Task: estimate the DFT (r2SCAN) result for Sn4Co (Fdd2, orthorhombic).
Answer: ρ × λ (worst axis) 26.2 ×10⁻¹⁶ Ω m²

Q: What does DFT (r2SCAN) give for Cr5Ge3C (P63/mcm)?
A: The ρ × λ (worst axis) is 28.9 ×10⁻¹⁶ Ω m² and the spin polarisation of the current is 45 %.

Task: estimate the r2SCAN+rVV10 result for La4SiBiN (Cmcm, orthorhombic).
Answer: ρ × λ (worst axis) 59.6 ×10⁻¹⁶ Ω m² and spin polarisation of the current 3 %

Q: What does DFT (r2SCAN) give for YScCr2B8 (P2/m)?
A: The ρ × λ (worst axis) is 287 ×10⁻¹⁶ Ω m².

Q: What does DFT (r2SCAN) give for Zn3Hf (P63/mmc, hexagonal)?
A: The ρ × λ (worst axis) is 14.0 ×10⁻¹⁶ Ω m².

Task: estimate the DFT (r2SCAN) result for CuRhZr2 (Amm2, orthorhombic).
Answer: ρ × λ (worst axis) 17.7 ×10⁻¹⁶ Ω m²

Q: What does r2SCAN+rVV10 give for SnTaS3 (Pnma)?
A: The ρ × λ (worst axis) is 154 ×10⁻¹⁶ Ω m².

Q: What does DFT (r2SCAN) give for Au4PtMg (C2/c, monoclinic)?
A: The ρ × λ (worst axis) is 14.6 ×10⁻¹⁶ Ω m².

Q: What does DFT (r2SCAN) give for Pd6CuZn (P4/mmm)?
A: The ρ × λ (worst axis) is 7.07 ×10⁻¹⁶ Ω m².

Q: What does DFT (r2SCAN) give for SrPd2SnSi (P4/nmm)?
A: The ρ × λ (worst axis) is 43.3 ×10⁻¹⁶ Ω m².

Task: estimate the DFT (r2SCAN) result for InPtPdGd (P63mc, hexagonal).
Answer: ρ × λ (worst axis) 17.1 ×10⁻¹⁶ Ω m² and spin polarisation of the current -1 %

Q: What does DFT (r2SCAN) give for Pt7ScCa2Ge3 (I-4m2, tetragonal)?
A: The ρ × λ (worst axis) is 124 ×10⁻¹⁶ Ω m².